ωB97X-D3(BJ) gives the reactant complex of the gas-phase oxidative addition Ru(cymene) + H2O → RuH(cymene)(OH) (triplet; cymene: p-cymene) a sum of Hirshfeld charges on the atoms of the first reactant of -0.16 e and a sum of atomic spin populations over the first reactant of 1.95.
HSE06 predicts that a Si-on-Zr substitution in monoclinic ZrO2 (P21/c, #14) (charge -1, spin 1/2, about C1 symmetry, nucleus: Zr with 7 O at 2.04 to 2.28 Å, 3.46 Å from the atom with the most spin) has a CQ(⁹¹Zr) of -18.3 MHz, an asymmetry of the EFG tensor of 0.67, an atomic spin population (Voronoi partitioning) of 0.011 electrons, an atomic s spin population ρs (PAW sphere) of 0.002 electrons, a p contribution to the site's PAW-sphere spin magnetisation of 0.001 electrons and an atomic d spin population ρd (PAW sphere) of 0.009 electrons.
rev-vdW-DF2//r2SCAN+rVV10 gives adsorbed W(CO)6 on an unsupported MoS2 monolayer (molecular adsorption, coverage 0.72 nm⁻²) (remark: not checked against measurements) an adsorption energy E_ads (negative = exothermic) of -0.33 eV.
PBE0-D3(BJ)//ωB97X-D3(BJ) predicts that the gas-phase ion-pair formation e⁻ + In(C5Me5) → In⁺ + C5Me5⁻ + e⁻ (remark: not checked against measurements) has a reaction threshold energy from thermochemistry at 0 K of 7.38 eV.